First-principles data

We ran r2SCAN on K4CaZn3F12 [Im-3m] and found that its formation energy relative to the convex hull is 17 meV/atom, its cohesive energy of the solid is 4.07 eV/atom and its calculated density is 3.64 g/cm^3.
We ran HSE06 on triclinic C9H11O3N [P1] and found that its calculated direct band gap is 4.66 eV and its calculated band gap including spin-orbit coupling is 4.64 eV.